rev-vdW-DF2 predicts that Bernal-stacked bilayer BN in the parallel Ab Bc configuration (at 4 GPa vertical pressure, sites listed from the bottom up, capitals for anions) (remark: not checked against measurements) has a potential step ΔV (upper minus lower vacuum) of 243.7 mV, an ω$_{shear}$ (rigid layers) of 50.8 cm⁻¹, an out-of-plane rigid-layer mode frequency of 132.9 cm⁻¹ and a change in average atomic-site electrostatic potential from the bottom layer to the top layer of 236.4 mV. optB86b-vdW predicts that SnSe$_2$ on HfSe$_2$ (antiparallel heterobilayer, AbC BaC stacking) (registry given bottom first, anions in caps, strained to a shared lattice constant a) (remark: not checked against measurements) has a potential step ΔV (upper minus lower vacuum) of -76.1 mV, an ω$_{shear}$ (rigid layers) of 11.3 cm⁻¹ and an out-of-plane rigid-layer mode frequency of 26.6 cm⁻¹.